- silicon-I, substitutional Ga neighboring substitutional B, charge -1, spin 1/2, about C3v symmetry, nucleus: Si with 3 Si at 2.34 to 2.37 Å and 1 Ga at 2.43 Å, 3.96 Å from the atom with the most spin, mean of 3 alike: PBEsol on HSE06 geometries (remark: probably depends on the cell's size; the isotropic part lacks core polarization) A$_{iso}$(²⁹Si) -2.58 MHz, ²⁹Si anisotropic hyperfine parameter b (with A∥ = a + 2b) -2.05 MHz